H-covered Si(110) surface, apart from the reacting sites, reaction H2O(g) → OH* + H* (dissociative adsorption) at two bonded surface atoms (bare Si and bare Si), periodic surface cell, 1.25 nm² / transition-state theory on HSE06-D3(BJ)//r²SCAN+rVV10 with a CCSD(T) cluster correction (remark: r2SCAN+rVV10 missed its lab check on barriers) / log10 k (s⁻¹) for barrier crossing from the adsorbed state, 800 °C: 10.2 / log10 k (s⁻¹) for barrier crossing from the adsorbed state, 1000 °C: 10.7